First-principles data

Within HSE06 on r2SCAN geometries, an O atom (neighbours Ga at 2.00 Å (which has 4 O), Ga at 2.01 Å (5 O), In at 2.18 Å (4 O), In at 2.24 Å (4 O); 3.16 Å from the defect) at an O vacancy (charge +1; the missing O was bonded to 2 In and 2 Zn; nearest metals In at 2.2 Å, Zn at 2.4 Å, In at 2.5 Å, Zn at 2.6 Å and Ga at 3.7 Å) in InGaZnO4 (amorphous, low density, 5.24 g/cm³) (remark: not checked against measurements; a learned potential made the glass; this form is never the stable one in HSE06) is found to have an isotropic component of the ¹⁷O hyperfine tensor of -141 MHz, a smallest-magnitude principal value of the ¹⁷O hyperfine tensor of -118 MHz, a principal value of A(¹⁷O) with the second-largest magnitude of -119 MHz and a largest-magnitude principal component of the oxygen-17 hyperfine interaction of -187 MHz.